DFT results

r²SCAN+rVV10 gives the reaction GeH3* → GeH2* + H* (decomposition of an adsorbed fragment; the group's H moves to a surface Si atom that is two bonds from its site, and its Ge atom bonds to a surface Si atom that is bonded to its site) at the two atoms of one dimer (Si-GeH3 and Si-H) on otherwise clean Si(001)-2×1 at ε∥ = −3.0% (2.22 nm² simulation cell) (remark: a bare dimer is flat rather than buckled in some state; a state with two lone dangling bonds may have a lower, spin-polarized form) a zero-point correction to ΔE_rxn of 0.01 eV.
r²SCAN+rVV10 predicts that the etch step (*Ge)(*Si)SiH2 + H(g) → (*Ge)SiH3 + *Si• (H• breaking the Si-Si back bond; once the site has reacted with 1 H2) on (2×1) Si0.5Ge0.5(100) with one hydrogen atom chemisorbed on each atom of the surface dimers (at a site with one Si that starts bonded to H at 1.49, H at 1.49, Si at 2.35 and Ge at 2.39 Å, whose 2.35 Å bond breaks, 1.22 nm² cell) (remark: one random arrangement of the alloy) has a ΔZPE_rxn (separated reactants → product) of 0.19 eV.